hybrid DFT (HSE06) predicts that cubic V₄MoSc (F-43m) has a calculated band gap of 0.00 eV.
hybrid DFT (HSE06) predicts that rhombohedral Zn₃BeS₂Se₂ (R3m) has a calculated band gap of 2.99 eV.
HSE12s gives Pt2CdB (P-3m1) a calculated band gap of 0.00 eV.
hybrid DFT (HSE06) gives orthorhombic GeSiO₄ (Cmmm) a calculated band gap of 5.26 eV.